r2SCAN on HSE06 geometries run on 4H-SiC (P63mc), Sc on Si's site next to Si on C's site, 4H polytype, charge 0, spin 1/2, on the quasi-cubic site of C and the quasi-cubic site of Si, about C3v symmetry, nucleus: Si with 4 C at 1.88 to 1.96 Å, 6.77 Å from the atom with the most spin (remark: the isotropic part lacks core polarization) finished: isotropic part of the ²⁹Si hyperfine tensor = -12.3 MHz, anisotropic HF interaction constant b for ²⁹Si (defined by A∥ = a + 2b) = -1.43 MHz
DD-PBE0 on HSE06 geometries run on diamond cubic Si (Fd3̄m), chromium interstitial adjacent to gold on a lattice site, charge +1, spin 1, about C3v symmetry, nucleus: Si with 3 Si at 2.33 Å and 1 Au at 2.36 Å, 4.95 Å from the atom with the most spin (remark: may be spin-contaminated; the isotropic part lacks core polarization) finished: isotropic part of the ²⁹Si hyperfine tensor = 7.88 MHz, anisotropic HF interaction constant b for ²⁹Si (defined by A∥ = a + 2b) = 8.81 MHz